Calculated properties

Crystal  Space group  Case  Theory  Density of states within about 0.4 eV of the Fermi level [states/eV per atom]
intermetallic RhPd2In4  I4/mmm, #139  neutral carbon in an interstitial position, 28 atoms/cell  PBEsol  0.444
Hf2TaZr3GaBi2  Amm2  -  LDA  0.627